Task: estimate the scalar-relativistic r2SCAN result for an isolated O⁰–Cu⁰ atom pair (most stable electronic state found, plus sign indicates excess positive charge on the Cu side).
Answer: μ at 1.5 Å separation 3.69 D

Task: estimate the RPBE on r2SCAN geometries result for substitutional ruthenium on the carbon site in hexagonal Ti3SiC2 (space group P63/mmc) (remark: not checked against measurements).
Answer: heat of solution of ruthenium (references: bulk Ru, diamond-phase carbon) 5.31 eV

Task: estimate the harmonic transition-state theory on optB88-vdW//rev-vdW-DF2 result for MoO2F(ads) → MoOF(ads) + O(ads) on the Mo(111) surface (remark: the same calculation in rev-vdW-DF2 missed its lab check on barriers).
Answer: log10 of the rate constant of the forward reaction in s⁻¹ at 200 °C 3.4, log10 of the rate constant of the forward reaction in s⁻¹ at 300 °C 5.2, log10 of the rate constant of the forward reaction in s⁻¹ at 400 °C 6.4 and log10 of the reverse rate constant in s⁻¹ at 300 °C, per site at unit coverages 8.4

Task: estimate the r2SCAN-D4//ωB97X-D3(BJ) result for the gas-phase electron-impact dissociative ionization Si(SiH3)Cl3 + e⁻ → SiH3⁺ + SiCl3 + 2e⁻ (remark: not checked against measurements).
Answer: thermochemical threshold at 0 K 11.37 eV

Q: What does scalar-relativistic CCSD(T) give for an isolated Ba⁰–W⁰ atom pair (lowest-lying state found, unrestricted orbitals) (remark: less sure, as one determinant describes the pair poorly; unlike r2SCAN's)?
A: The net unpaired electron count at an internuclear distance of 2 Å is 2.

Task: estimate the transition-state theory on HSE06-D3(BJ)//r2SCAN+rVV10 result for the reaction O-[C4H12NSi]* + Ru(EtCp)2 → O-Ru(EtCp)* + [C4H12NSi]EtCp (Ru(EtCp)2 = bis(ethylcyclopentadienyl)ruthenium) at a full inhibitor layer of bis(dimethylamino)dimethylsilane (bound by SiMe2(NMe2)2 + H* → SiC4H12N* + C2H7N; 1.4 per nm²) on Cu2O(100) with a bridging OH density of 5.6 nm⁻², as a model of the native oxide on Cu (surface cell area 1.43 nm², p = 10 Pa) (remark: not checked against measurements; from a constrained structure, not a true saddle; the final products' energy is unknown; with estimated vibrations).
Answer: log10 of the site-normalized net reaction rate in s⁻¹ at 150 °C, with competing channels neglected -48.8, log10 of the site-normalized net reaction rate in s⁻¹ at 250 °C, with competing channels neglected -39.7 and log10 of the site-normalized net reaction rate in s⁻¹ at 350 °C, with competing channels neglected -33.6

Q: What does HSE06 on r2SCAN geometries give for an O atom (bonded to 1 In, 1 Ga and 1 Zn; 3.55 Å from the defect) at an O vacancy (charge +2; the missing O was bonded to 2 In and 2 Zn; nearest metals Zn at 2.2 Å, Zn at 2.4 Å, In at 2.5 Å, In at 2.7 Å and Ga at 2.9 Å) in amorphous mixed oxide of indium, gallium and zinc in the atomic proportions 2:1:1 (remark: such values missed their lab check; a learned potential made the glass; includes a lasting rearrangement of the glass)?
A: The ¹⁷O C_Q is 5.85 MHz.

Task: estimate the HSE06 on r2SCAN+rVV10 geometries result for wurtzite Al0.75Sc0.25N with Zn on 2.08% of the cation sites and O on 2.08% of the anion sites (stress-free, one quasi-random Al35Sc12ZnN47O cell, uniform polarization reversal through the layered hexagonal structure).
Answer: calculated band-gap energy (at the transition state) 3.14 eV

Q: What does scalar-relativistic MP2 give for an isolated Cs⁰–Ir⁰ atom pair (lowest-lying state found, unrestricted orbitals) (remark: unlike r2SCAN's)?
A: The net unpaired electron count at an internuclear distance of 2.2 Å is 0.00.

Task: estimate the rev-vdW-DF2 result for cyclo[CH2CH2CH2CH2CH] adsorbed on the mixed Ru/Si-terminated (110) surface of CsCl-type RuSi.
Answer: shortest C–Si bond length between adsorbate and surface 1.95 angstrom and longest C–C bond in the adsorbed species 1.55 angstrom

Q: What does DD-RSH-CAM give for chromium at an interstitial site in tetragonal GeO2 (remark: a lower state may be missing; this method missed its lab check on levels)?
A: The PL FWHM (300 K, hole capture, initial charge +2) is 0.96 eV.

Task: estimate the r2SCAN+rVV10 result for rutile TiO2 with 1 Ti replaced by Al and 1 interstitial lithium in a supercell of 8 formula units (minimum-energy configuration among those examined, no residual stress, sp. gr. P1, rutile parent-cell axes (a ≤ b)) (remark: not checked against measurements).
Answer: lattice constant a 4.559 angstrom, unit cell parameter b 4.667 angstrom, lattice parameter c 2.925 angstrom, unit-cell volume per formula unit (V/Z) 31.12 Å^3 and largest departure of a unit-cell angle from 90° 0.5 deg

Q: What does RPA+rSE@PBEsol//r2SCAN+rVV10 give for aniline adsorbed on β-Si3N4(0001) with 6.0 F and 6.0 NH per nm² (undissociated, 0.67 molecules/nm²) (remark: not checked against measurements)?
A: The adsorption energy (negative if bound) is -0.59 eV.

Q: What does RPA@PBEsol//r2SCAN+rVV10 give for Mo(CO)6 adsorbed on hydroxylated α-cristobalite SiO2(101) with 4.9 single Si–OH groups per nm² (undissociated, 0.61 molecules/nm²) (remark: not checked against measurements)?
A: The adsorption energy (negative if bound) is -0.42 eV.

Q: What does PBEsol + Boltzmann transport with a constant relaxation time give for CsCl-type ScAl (relaxed using the r2SCAN functional) (remark: the same calculation in r2SCAN missed its lab check on Hall coefficients for a constant mean free path)?
A: The 295 K ordinary Hall coeff. (low field, − for electrons, + for holes) is -3.35 ×10⁻¹⁰ m³/C.

Task: estimate the CCSD(T)//ωB97X-D3(BJ) result for the dissociative (e,2e) reaction of gas-phase IrF4 leading to neutral IrF3 and the F⁺ ion (remark: not checked against measurements).
Answer: thermochemical threshold at 0 K 21.13 eV

Q: What does r2SCAN-D4//PBE0-D3(BJ) give for the gas-phase reaction [W(NMe2)5]2 → 2 W(NMe2)5 (remark: not checked against measurements; a ground state's spin is unsure; the dimer is a loose pair)?
A: The reaction enthalpy for dissociation at 298 K is 30.0 kJ/mol.

Task: estimate the r2SCAN with HSE06 band edges result for As on Ta's site in B-Ta2O5 (space group C2/c).
Answer: ZPL (h⁺ capture at q = -2) 2.61 eV, d_FC (hole capture, initial charge state -2) 0.86 eV, average phonon energy ⟨ħω⟩ for hole trapping at a defect of charge -2 78 meV, HR factor S, lower limit (h⁺ capture, charge state -2) 11.1, classical barrier for nonradiative hole capture in charge state -2 0.88 eV and PL FWHM (300 K, hole capture, initial charge -2) 0.64 eV

Q: What does ωB97M-V/SMD//B3LYP-D4 with no outer waters give for the aqueous conversion of [YF(OH)(H2O)6]⁺ (dodecahedral, singlet) to [YF(OH)(H2O)5]⁺ (capped octahedral, singlet) (balanced with H2O(l)) (remark: not checked against measurements)?
A: The standard ΔG at 25 °C is 0.4 kJ/mol.

Q: What does transition-state theory on optB88-vdW//r2SCAN+rVV10 give for the reaction IiPr → C9H15N2* + H* (by C-H scission; IiPr = 1,3-diisopropylimidazol-2-ylidene) on Ru (0001), bare (surface cell area 1.01 nm², p = 10 Pa) (remark: r2SCAN+rVV10 missed its lab check on sticking probabilities; crowded by its periodic images)?
A: The Arrhenius activation energy for reaction from the adsorbed state (250 °C) is 0.60 eV, the common logarithm of the forward reaction rate coefficient (per second, from the adsorbed state) at 250 °C is 7.4, the log10 of the reverse rate constant in s⁻¹ at 250 °C is 6.9 and the log10 of the reactive uptake coefficient at 250 °C is 0.0.

Task: estimate the rev-vdW-DF2 result for the surface reaction Ta(HN(CH3)2)(NH)(ads) → Ta(NH)(ads) + HN(CH3)2(ads) on N-terminated ε-TaN(10-11) (remark: this method missed its lab check; the barrier may be too low, as DFT didn't follow the whole path; the barrier may be far too high, as the path may not begin at the reactant's lowest pose).
Answer: barrier height from the adsorbed reactant to the transition state 1.12 eV

Q: What does harmonic transition-state theory on optB88-vdW//rev-vdW-DF2 give for *Al(CH3)3F + *TaF4 → *Al(CH3)2F + *Ta(CH3)F4 on Al-terminated Al3Ta(110) (remark: the same calculation in rev-vdW-DF2 missed its lab check on barriers; the saddle is only one stage's, and another may be higher; DFT didn't follow the whole path)?
A: The log10 of the forward reaction rate per site in s⁻¹ at unit coverages and 200 °C is 6.3, the log10 of the forward reaction rate per site in s⁻¹ at unit coverages and 300 °C is 7.3, the log10 of the forward reaction rate per site in s⁻¹ at unit coverages and 400 °C is 8.0 and the log10 of the reverse rate constant in s⁻¹ at 300 °C, per site at unit coverages is 7.5.

Q: What does BEEF-vdW on rescaled rev-vdW-DF2 geometries give for substitutional C at a site 2.2 Å below the Rh(111) surface (off-site relaxation of C) (remark: the same calculation in rev-vdW-DF2 missed its lab check on pure metals)?
A: The substitution energy E_subst with CH4 gas minus 2 H2 as the C source and solid Rh as the Rh sink is 2.99 eV and the energy of segregation from the corresponding site 4.3 Å deep to this site (negative if favorable) is -0.63 eV.

Task: estimate the PBE0-D3(BJ)/SMD//B3LYP-D4 result for hydrolytic Si–N scission mediated by aqueous H2SO4 in a Si(NHSiH3)2F-NHSiH3 cluster representing silicon nitride (explicit solvation by 3 extra waters, 1 molar etchant in preassociated form, associative channel) (remark: this method missed its lab check; the change with temperature is unreliable; ωB97M-V's Si-N barriers are far below those from measured etch rates).
Answer: per-bond log10 TST rate (rate in s⁻¹) for 1 M preassociated etchant at T = 80 °C 3.4 and per-bond log10 TST rate (rate in s⁻¹) for 1 M preassociated etchant at T = 160 °C 4.8